Calculated properties

rhombohedral ordered LuGa0.5Al0.5O3 (No. 146), on the lattice of In2GaAlO6 / GGA-PBEsol / mean distance to the nearest neighbour: 1.975 Å / mean distance from the Lu site to its 6 nearest neighbours: 2.181 Å